DFT results

Crystal; Space group; Case; Theory; Remark; Result
α-quartz SiO₂; -; defect pair of arsenic incorporated on the silicon sublattice and boron incorporated on the silicon sublattice (As_Si–B_Si), charge 0, C1 symmetry, local vibrational mode: the highest of 3, in a phonon gap; PBEsol at r2SCAN's lattice; "its lab check passed, but had no case like this; the structure may be metastable in r2SCAN"; harmonic vibrational wavenumber 926 cm⁻¹
clean AlAs(110); -; "band of the bend of AsH bonded to Al and C (mixed with the skeletal bend at C bonded to As and three C; the lower in wavenumber of 2 such; one mode per cell) at the reacting site after the step AsH2C(CH3)3(g) → AsHC(CH3)3* + H* (at two bonded surface atoms (bare Al and bare As)), 1.4 nm² cell"; r2SCAN+rVV10; the product may have lower forms; "ω_harm 509 cm⁻¹; ω_harm (D in place of H) 382 cm⁻¹"
(110)-oriented silicon with hydrogen surface termination outside the reaction site; -; band of the Si-H stretch of SiH2 bonded to Cl and Si (2 modes per cell) at the reacting site before the step SiH2Cl* → SiH* + HCl(g) (at two bonded surface atoms (Si-SiH2Cl and Si-H)), in-plane cell area of 1.3 nm²; rev-vdW-DF2; -; intensity-weighted mean harmonic frequency 2156 cm⁻¹
4H-SiC; #186; defect pair of titanium incorporated on the silicon sublattice and a hydrogen interstitial (Ti_Si–Hᵢ), 4H polytype, charge -1, Cs symmetry, local vibrational mode: the 3rd highest of 3; r²SCAN; -; harmonic vibrational wavenumber 1254 cm⁻¹
monoclinic HfO₂; #14; boron incorporated on the hafnium sublattice (B_Hf), charge 0, C1 symmetry, local vibrational mode: the highest of 3, mainly a stretch of O-B; HSE06 at r2SCAN's lattice; its lab check passed, but had no case like this; harmonic vibrational wavenumber 1311 cm⁻¹
hydroxylated α-Al₂O₃(0001) (15.3 bridging OH/nm²); -; "band of the C-C stretch of CH bonded to two C and Hf (mixed with the bend of CH bonded to two C and Hf; the 4th highest in wavenumber of 4 such; one mode per cell) at the reacting site after the step O-H* + Hf(MeCp)2Me(OMe) → O-Hf(MeCp)2(OMe)* + CH4, in-plane cell area of 1.4 nm²"; rev-vdW-DF2; "such values missed their lab check in r2SCAN+rVV10; the product may have lower forms"; ω_harm 1247 cm⁻¹
β-Si₃N₄(0001) (NH₂: 6.0 nm⁻², NH: 6.0 nm⁻²); -; "band of the twist of NH2 bonded to two Si (one mode per cell) at the reacting site after the step N-MoCl4* + NH3 → N-MoCl3(NH2)* + HCl (earlier: MoCl5 binds at N-H and loses Cl as HCl; one surface proton had also moved), in-plane cell area of 1.5 nm²"; rev-vdW-DF2; "such values missed their lab check in r2SCAN+rVV10; the product may have lower forms"; ω_harm 1131 cm⁻¹